monoclinic BaSe3 in C2/m was studied in r2SCAN+D3(BJ)-ATM+SOC (remark: doubtful: it includes the strain energy of another functional's geometry), where its structural energy difference relative to the P-421m form equals 96.96 meV atom⁻¹.